Compound  Space group  Case  Functional  Remark  Result
AlGaNP(110)  No. 26  12.1 Å film  DFT (r2SCAN)  -  CBM depth below vacuum 3.89 eV
FeCo6Pd  P3m1  (11-20) surface, 3.8 Å film  DFT-PBEsol  -  mean nearest-neighbor separation 2.353 Å; vertical distance between the film's topmost and bottommost nuclei 2.847 Å; shortest interatomic distance 2.222 Å
MoZr₅  No. 123  -  SG4  -  D(E) averaged from about 0.4 eV below to about 0.4 eV above E_F 1.519 states/eV per atom
CaCo4In6  I-42m  (001) surface, 9.5 Å film  DFT-PBEsol  -  work function 4.29 eV
Ga₃In₅TeSe₇  No. 6  neutral gallium-on-selenium antisite defect (Ga_Se) (site 4 of 7), 32-atom cell, from the pure elements  PET-OMat-S+D3(BJ) (machine-learned potential)  -  formation energy E_f 2.43 eV
TiHf₂N₂(001)  No. 12  5.6 Å film  PET-OMat-S (machine-learned potential)  -  surface energy 2.05 J m⁻²
GaInHf₄N₂  No. 187  substitutional carbon on the nitrogen site (C_N), 1 in 8  MACE-MPA-0 (machine-learned potential)  -  substitution energy 1.28 eV
Sr3Rh2Cu  R-3c  neutral Rh vacancy, 24-atom cell  DFT (r2SCAN)  -  D(E) averaged from about 0.4 eV below to about 0.4 eV above E_F 0.529 states/eV per atom
Co6Ni3Cu  Amm2  (010) surface, 12.3 Å film  DFT (r2SCAN)  -  surface energy 2.66 J m⁻²
ScMg₂SbO₆  No. 146  neutral scandium self-interstitial (Scᵢ), 40-atom cell, from the pure elements  DFT-PBEsol  -  formation energy E_f 0.26 eV
CoPuC₂(010)  No. 38  4.5 Å film  DFT-PBEsol  -  magnetization M 1.22 μ_B/atom
Hf2CN  R3m  neutral Hf vacancy (next to 1 C and 3 N), 28-atom cell, from the pure elements  DFT-PBEsol  doubtful: the cell isn't fully relaxed  formation energy E_f 4.35 eV
AlPd₂Zr₃  No. 123  substitutional tantalum on the zirconium site (Ta_Zr) (next to 4 Al, 4 Pd and 4 Zr), 1 in 12  DFT (r2SCAN)  -  substitution energy 0.83 eV
Al₄NiCoRu₂  No. 65  -  PET-OMat-S (machine-learned potential)  -  volume 12.7 Å³ per atom
Pd₃Mo(100)  No. 139  3.8 Å film  DFT-PBEsol  -  D(E) averaged from about 0.2 eV below to about 0.2 eV above E_F 1.239 states/eV per atom
Zn₄La₂MgSi₃  No. 21  -  DFT (r2SCAN)  -  unit-cell parameter a 5.998 Å; cell parameter along the b axis 6.012 Å; c-axis lattice parameter 10.66 Å
BeMgSe₂(112̄0)  No. 156  7.8 Å film  DFT (r2SCAN)  -  IP 6.25 eV
ZnCuPt₂  No. 166  neutral copper vacancy defect (Vac_Cu), 36-atom cell, from the pure elements  DFT-PBEsol  doubtful: it relaxed to a cell whose proportions differ from the given one's by over 8%  formation energy E_f 1.09 eV
RuNi3Si8  Fmmm  neutral Si vacancy (site 1 of 2), 24-atom cell, from the pure elements  optB88-vdW  doubtful: it includes the strain energy of another functional's geometry  formation energy E_f 1.23 eV
Pd₃Sb₂S₂  No. 199  -  r2SCAN+SOC  -  D(E) averaged from about 0.4 eV below to about 0.4 eV above E_F 0.277 states/eV per atom
GaZn₂Au₂Sc  No. 164  -  DFT-PBEsol  without LO-TO splitting  highest optical phonon frequency at Γ 231 1/cm
corundum-type gallium oxide  -  substitutional palladium on the gallium site (Pd_Ga), 1 in 16  DFT (r2SCAN)  -  net spin magnetisation per cell 1 Bohr magnetons; maximum local spin moment 0.602 Bohr magnetons
HfS₂Cl₂  No. 12  isolated sheet, 1 layer  r2SCAN+D3(BJ)  -  energy of cleavage 0.25 J m⁻²
ScLaSe₂  -  (112̄0) slab, about 12 Å thick (on the ordered crystal's own axes), with Sm for the outermost La  DFT-PBEsol  -  magnetization M 0.53 μ_B/atom